Simulation summary

- low-density a-InGaZnO4 (ρ = 5.53 g/cm³), Zn atom (neighbours O at 1.93, 2.02 and 2.06 Å; H at 1.82 Å; nearest metal Ga at 3.10 Å; 1.82 Å from the defect) at an O vacancy holding one H (charge +1; as H on metal; the missing O was bonded to 1 In, 1 Ga and 1 Zn; nearest metals Zn at 1.9 Å, In at 2.1 Å, Ga at 2.7 Å, Zn at 3.4 Å and Zn at 3.4 Å): LAK on r²SCAN geometries (remark: such values missed their lab check; a learned potential made the glass; includes a lasting rearrangement of the glass) ⁶⁷Zn quadrupole coupling constant (C_Q) -20.7 MHz, asymmetry parameter η of the electric field gradient tensor 0.43
- amorphous InZnO_x (In/Zn = 1/3), Zn atom (bonded to 4 O and 1 H; to 5 O without the defect; 1.73 Å from the defect) at an O vacancy holding two H (charge +2; as one H on metal and a hydroxyl; the missing O was bonded to 2 In and 2 Zn; nearest metals Zn at 1.8 Å, Zn at 2.3 Å, In at 2.5 Å, In at 2.6 Å and Zn at 2.8 Å): LAK on r²SCAN geometries (remark: such values missed their lab check; a learned potential made the glass) ⁶⁷Zn quadrupole coupling constant (C_Q) 15.3 MHz